DFT results

| Formula | System | Functional | Remark | Result |
|---|---|---|---|---|
| W(110) surface reaction step WF5(s) + AlH3F(s) → WHF5(s) + AlH2F(s), with (s) denoting an adsorbed surface species | - | harmonic transition-state theory on r2SCAN+rVV10//rev-vdW-DF2 | the same calculation in rev-vdW-DF2 missed its lab check on barriers; only an estimate, as no saddle converged; further bonds break past the saddle | log10(kf/s⁻¹) at 200 °C, per site at unit coverages 2.2; log10(kf/s⁻¹) at 300 °C, per site at unit coverages 4.1; log10(kf/s⁻¹) at 400 °C, per site at unit coverages 5.4; log10 of the backward rate constant in site⁻¹ s⁻¹ at 300 °C and unit coverages 12.7 |
| reaction Mo(CH2CHCH2)Cp(CO)2* → Mo(CH2CHCH2)Cp(CO)* + CO* on Mo(110) precovered with 1.7 CH2CHCH2 per nm² | 1.75 nm² cell | harmonic transition-state theory on rev-vdW-DF2 | this method missed its lab check on clean surfaces' barriers; an adsorbed state may be short-lived; may be too fast, as any rise to the separated fragments isn't counted | log₁₀ of the forward rate constant kf (s⁻¹) at 200 °C 11.4; log₁₀ of the forward rate constant kf (s⁻¹) at 300 °C 11.6; log₁₀ of the forward rate constant kf (s⁻¹) at 400 °C 11.8 |
| cyclo[CH2CH2CH2CHCH]* → cyclo[CH2CH2CHCHCH]* + H* on Si-terminated tetragonal MoSi2(112) | - | harmonic transition-state theory on rev-vdW-DF2 | this method missed its lab check on barriers | log₁₀ of the forward rate constant kf (s⁻¹) at 200 °C 6.1; log₁₀ of the forward rate constant kf (s⁻¹) at 300 °C 7.4; log₁₀ of the forward rate constant kf (s⁻¹) at 400 °C 8.4; log10 of the reaction probability per gas-surface collision at 300 °C -0.1 |
| the reaction Ru(cyclo[C(C(CH3)2)CHCHC(CH3)CHCH])* → Ru* + cyclo[C(C(CH3)2)CHCHC(CH3)CHCH]* on Ru(0001) | - | harmonic transition-state theory on rev-vdW-DF2 | this method missed its lab check on barriers; the barrier may be too low, as DFT didn't follow the whole path | log₁₀ of the forward rate constant kf (s⁻¹) at 200 °C 7.6; log₁₀ of the forward rate constant kf (s⁻¹) at 300 °C 8.3; log₁₀ of the forward rate constant kf (s⁻¹) at 400 °C 8.8; log10 of the backward rate constant in site⁻¹ s⁻¹ at 300 °C and unit coverages 5.0 |
| dissociation of cyclo[CH2CH2CH2CH2CH2]* into cyclo[CH2CH2CH2CH2CH]* and H* on the Si-terminated PtSi(011) surface (axes b < a < c) | - | harmonic transition-state theory on RPBE//rev-vdW-DF2 | the reactant is unbound in this method, so this means little | log₁₀ of the forward rate constant kf (s⁻¹) at 200 °C -0.9; log₁₀ of the forward rate constant kf (s⁻¹) at 300 °C 1.3; log₁₀ of the forward rate constant kf (s⁻¹) at 400 °C 2.8 |
| splitting of chemisorbed TiCl3 into adsorbed TiCl2 and a chlorine adatom on Si-terminated C54-type TiSi2(111) | - | harmonic transition-state theory on RPBE//rev-vdW-DF2 | the saddle has no imaginary mode on a rigid slab; an earlier saddle may be higher; the saddle is mainly another motion than the bond's breaking | log₁₀ of the forward rate constant kf (s⁻¹) at 200 °C 7.7; log₁₀ of the forward rate constant kf (s⁻¹) at 300 °C 8.5; log₁₀ of the forward rate constant kf (s⁻¹) at 400 °C 9.0; log10 of the backward rate constant in site⁻¹ s⁻¹ at 300 °C and unit coverages 10.0 |
| SiClN(CH3)2* decomposition to N(CH3)2* + SiCl* on an Ni-terminated δ-Ni2Si(100) slab with axes labelled so that b < a < c | - | harmonic transition-state theory on rev-vdW-DF2 | this method missed its lab check on barriers | log₁₀ of the forward rate constant kf (s⁻¹) at 200 °C 2.4; log₁₀ of the forward rate constant kf (s⁻¹) at 300 °C 4.3; log₁₀ of the forward rate constant kf (s⁻¹) at 400 °C 5.6; log10 of the backward rate constant in site⁻¹ s⁻¹ at 300 °C and unit coverages 7.2 |
| reaction Ta(N(CH3)2)* + H* → Ta* + HN(CH3)2* on Si-terminated TaSi2(10-12) | - | harmonic transition-state theory on r2SCAN+rVV10//rev-vdW-DF2 | the same calculation in rev-vdW-DF2 missed its lab check on barriers; the saddle is only one stage's, and another may be higher; DFT didn't follow the whole path | log10(kf/s⁻¹) at 200 °C, per site at unit coverages -10.7; log10(kf/s⁻¹) at 300 °C, per site at unit coverages -6.6; log10(kf/s⁻¹) at 400 °C, per site at unit coverages -3.6; log10 of the backward rate constant in site⁻¹ s⁻¹ at 300 °C and unit coverages 6.2 |
| *CCCHCHCHO → *CCCHCCHO + *H over Cu(111) | - | harmonic transition-state theory on r2SCAN+rVV10//rev-vdW-DF2 | the same calculation in rev-vdW-DF2 missed its lab check on barriers | log₁₀ of the forward rate constant kf (s⁻¹) at 200 °C 3.8; log₁₀ of the forward rate constant kf (s⁻¹) at 300 °C 5.3; log₁₀ of the forward rate constant kf (s⁻¹) at 400 °C 6.4; log10 of the backward rate constant in site⁻¹ s⁻¹ at 300 °C and unit coverages 6.2 |
| the reaction CoCp2* → Co(cyclo[CCHCHCHCH])(Cp)* + H* on Co/Si-terminated CoSi(100) | - | harmonic transition-state theory on r2SCAN+rVV10//rev-vdW-DF2 | the same calculation in rev-vdW-DF2 missed its lab check on barriers; the energy of spin polarization is rev-vdW-DF2's; the slab's lower magnetic state isn't used | log₁₀ of the forward rate constant kf (s⁻¹) at 200 °C 12.6; log₁₀ of the forward rate constant kf (s⁻¹) at 300 °C 12.6; log₁₀ of the forward rate constant kf (s⁻¹) at 400 °C 12.6 |
| MoOCl4* + SiI3* → MoOCl3* + SiClI3* on Mo3Si(110) (Si termination) | - | harmonic transition-state theory on RPBE//rev-vdW-DF2 | - | log10(kf/s⁻¹) at 200 °C, per site at unit coverages -4.9; log10(kf/s⁻¹) at 300 °C, per site at unit coverages -1.7; log10(kf/s⁻¹) at 400 °C, per site at unit coverages 0.5; log10 of the backward rate constant in site⁻¹ s⁻¹ at 300 °C and unit coverages -0.5 |
| the reaction Rh(C2H4)Cl2* → RhCl2* + C2H4* on Rh(111) | - | harmonic transition-state theory on rev-vdW-DF2 | this method missed its lab check on barriers | log₁₀ of the forward rate constant kf (s⁻¹) at 200 °C 8.7; log₁₀ of the forward rate constant kf (s⁻¹) at 300 °C 9.4; log₁₀ of the forward rate constant kf (s⁻¹) at 400 °C 9.8; log10 of the backward rate constant in site⁻¹ s⁻¹ at 300 °C and unit coverages 8.9 |